DFT results

- BiSbTe3 (P2/m), Zr-on-Sb substitution (Zr_{Sb}), chemically ordered alloy: DD-RSH-CAM nearest-neighbour Zr–Te distance, charge state +1 2.92 Å, magnitude of the Zr displacement from its lattice site for defect charge +1 0.15 Å